DFT results

PET-OMat-S (machine-learned potential) gives cubic GaH3 (gallane) (space group Fd-3m, #227) a bulk modulus of 30 GPa.

MACE-MPA-0 (machine-learned potential) gives triclinic Hf3ZrO8 (space group P1, #1) a bulk modulus of 201 GPa.

MACE-MPA-0+D3(BJ) (machine-learned potential) gives Sb4Se3Te3 (space group Pm) a bulk modulus of 37 GPa.

GGA-PBEsol gives InAl2P2As (space group Imm2) a bulk modulus of 75 GPa.